Our DFT code (r²SCAN) gives ZnTe containing 10^17.9 As atoms/cm³, grown at 700 °C and anion richness 0.5 (0 = anion-poor, 1 = anion-rich) a decimal logarithm of the hole number density per cubic centimetre of 17.89, an acceptor ionization energy EA of 0.0447 eV and a dopant supersaturation of -0.724 eV.

VASP (PBEsol with hybrid band edges) gives WSe2, doped with 10^20.4 cm⁻³ Nb, grown at 1000 °C with anion share 0.7 a decimal logarithm of the hole number density per cubic centimetre of 20.40, a log₁₀ solid solubility (cm⁻³) of 20.78 and a dopant supersaturation of -0.224 eV.